r2SCAN-D4//ωB97X-D3(BJ) gives the B(GeH3)Cl⁺ + Cl + 2e⁻ channel in electron ionization of gaseous B(GeH3)Cl2 (remark: not checked against measurements) a thermochemical threshold energy at 0 K of 11.98 eV.
RPBE on r2SCAN+rVV10 geometries predicts that isolated Re atom on substrate-free 1T-SnS2 single layer with a cross-layer S vacancy pair on nearest-neighbour top and bottom sites (remark: the same calculation in r2SCAN+rVV10 missed its lab check; the top is a crossing of two electronic states) has an energy relative to an adatom on the pristine sheet (at the transition state for passing through) of 0.59 eV.
rev-vdW-DF2//r2SCAN+rVV10 gives the removal of one surface atom as SiCl4(g) on rearranged form of amorphous SiO2 with OH, after adsorbing 5.5 HCl per nm² (1.45 nm² cell) (remark: not checked against measurements; a rebuilt layer, which a real surface needn't reach; an upper bound; one patch of a glass that a learned potential made) a removal energy (at the easiest site found, with any ligands taken from the surface) of 1.95 eV.
ωB97M-V//ωB97X-D3(BJ) predicts that gaseous BMe(NH2) (name: amido(methyl)boron) (remark: more diffuse functions might bind the anion more) has a B 2p share of the extra electron's orbital in the relaxed anion of 43 %, a B 2s share of the extra electron's orbital in the relaxed anion of 23 %, a H 1s share of the extra electron's orbital in the relaxed anion of 12 %, a share of the extra electron's orbital in the relaxed anion that lies outside the free atoms' occupied shells of 17 % and a root-mean-square radius of the extra electron's orbital in the relaxed anion of 2.2 Å.
r²SCAN gives an O atom (bonded to 2 Ga and 2 Zn; to 2 Ga and 1 Zn without the defect; 2.88 Å from the defect) at an O vacancy (charge 0; the missing O was bonded to 1 In, 1 Ga and 1 Zn; nearest metals In at 1.4 Å, Ga at 1.4 Å, Zn at 2.6 Å, Zn at 3.4 Å and Zn at 3.5 Å) in low-density a-InGaZnO4 model with ρ = 5.24 g·cm⁻³ (remark: such values missed their lab check; a learned potential made the glass) a quadrupole coupling C_Q of ¹⁷O of 3.65 MHz and a field-gradient asymmetry η of 0.86.
HSE predicts that Te-site N in free-standing 2H-MoTe2 single layer (remark: not checked against measurements) has a formation energy when neutral (from N2 gas and solid Te) of 1.27 eV.
HSE gives an O vacancy with added 2 F near the interface of amorphous Al2O3 on amorphous InGaZnO4 (0.2 Å into the amorphous InGaZnO4 from interface 1) (remark: one site in one model; a lower structure may be missing; not checked against measurements) a binding energy (positive if bound) relative to 2 separate atoms of interstitial F 6.3 Å into the amorphous InGaZnO4 (Fermi level at the VBM of amorphous InGaZnO4) of -1.21 eV and a binding energy (positive if bound) relative to 2 separate atoms of interstitial F 6.3 Å into the amorphous InGaZnO4 (Fermi level at mid-gap of amorphous InGaZnO4) of 1.42 eV.
GGA-PBEsol gives (0001) cleavage through a layer of substitutional Li on Co sites in Co [No. 194] (4.78 Li per nm² or 1 per 4 primitive cells of the plane, neutral cell, cut between atomic planes 1.98 Å apart) a largest atomic magnetic moment (at a rigid opening of 0.25 Å) of 1.71 μB, a largest atomic magnetic moment (at a rigid opening of 0.45 Å) of 1.73 μB, a largest atomic magnetic moment (at a rigid opening of 0.55 Å) of 1.74 μB, a largest atomic magnetic moment (at a rigid opening of 0.65 Å) of 1.74 μB, a largest atomic magnetic moment (at a rigid opening of 0.9 Å) of 1.76 μB and a largest atomic magnetic moment (at a rigid opening of 1.4 Å) of 1.76 μB.